Calculated properties

HSE06 run on Ag2SbBS4 in Pmn2_1, (110) slab, BS-terminated, with S beneath, from the bulk band edges finished: ionization energy = 6.06 eV
r2SCAN+rVV10 run on C12H9Ag3As2N2O12 in P-1 finished: energy above the convex hull = 417 meV/atom, cohesive energy per atom = 4.69 eV per atom, crystallographic density D_x = 3.16 g cm⁻³
r2SCAN with HSE06 band edges run on MgPt3O6 in Cmmm, Pt-site vacancy, 2b lattice site, (x, y, z) = (0.5, 0, 0), host decomposition phases as chemical reservoirs (remark: further charges may be stable) finished: midgap formation energy = 1.37 eV
HSE06 run on Sr7GeN6 in Pbcn, Li on Sr's site, site 8d at 0.04 0.24 0.52 finished: (0/1−) CTL above the VBM = 0.52 eV, (0/1−) CTL below the CBM = 1.64 eV
r2SCAN run on Cu2HfSe3 in C2/m, small electron polaron (remark: no self-trapped carrier was found) finished: self-trapping energy = 0.00 eV
r2SCAN run on Hf3NbC2N2 in R-3m, (10-11) slab, terminated by half a layer of Nb, with N beneath finished: work function φ = 3.95 eV
r2SCAN with HSE06 band edges run on wurtzite gallium monoarsenide in P6_3mc, Ga-on-As antisite defect finished: (0/1−) CTL above the VBM = 0.15 eV, (0/1−) CTL below the CBM = 1.19 eV, (1−/2−) CTL above the VBM = 0.72 eV, (1−/2−) CTL below the CBM = 0.63 eV
r2SCAN with HSE06 band edges run on Ca2Zr3O8 in C2/m, N at the O position, Wyckoff site 4i, x = 0.1, y = 0, z = 0.41 finished: number of unpaired electrons per defect of charge +3 = 0.00, number of unpaired electrons per defect of charge +2 = 1, number of unpaired electrons per defect of charge +1 = 2, number of unpaired electrons per defect of charge 0 = 1, number of unpaired electrons per defect of charge -1 = 0.00
HSE06 run on Na2CuV2O4F6·2H2O in P2_1/c, (001) slab, H-terminated, with H and O beneath, from the bulk band edges finished: electron affinity (EA) = 3.43 eV
HSE06 run on wadeite (K2ZrSi3O9), Al at the Zr position (remark: further charges may be stable) finished: (0/1−) CTL above the VBM = 1.29 eV, (0/1−) CTL below the CBM = 5.39 eV
r2SCAN+rVV10 with HSE06 band edges run on TeO2 (tellurium(IV) oxide) in C2/c, Cl at the O position, at the defect's most favorable μ limit (remark: further charges may be stable) finished: midgap formation energy = 1.88 eV
r2SCAN with HSE06 band edges run on Rb2Pt(CN)4 (rubidium platinocyanide) in Imma, S at the N position, Wyckoff position 8g (0.25, 0.53, 0.25) finished: number of unpaired electrons per defect of charge +1 = 0.00, number of unpaired electrons per defect of charge 0 = 1
HSE06 run on Ca3WO6 in P21/c, interstitial O finished: (2+/1+) CTL above the VBM = 1.14 eV, (2+/1+) CTL below the CBM = 3.60 eV, (1+/0) CTL above the VBM = 1.30 eV, (1+/0) CTL below the CBM = 3.44 eV, (0/2−) CTL above the VBM = 3.04 eV, (0/2−) CTL below the CBM = 1.70 eV
r2SCAN with HSE06 band edges run on GaAlO3 in R32, interstitial O (remark: further charges may be stable) finished: number of unpaired electrons per defect of charge +1 = 1, number of unpaired electrons per defect of charge 0 = 0.00, number of unpaired electrons per defect of charge -2 = 0.00
r2SCAN run on YAM (yttrium aluminium monoclinic), neutral Y-site vacancy, Wyckoff position 4e at (0.16, 0.62, 0.58), Y-rich limit finished: unrelaxed defect formation energy = 16.15 eV, change in total magnetization = 1 μ_B
r2SCAN+rVV10 with HSE06 band edges run on MgZnSe2 in Pna2_1, Ni at the Mg position, at the defect's most favorable μ limit (remark: further charges may be stable) finished: midgap formation energy = 0.64 eV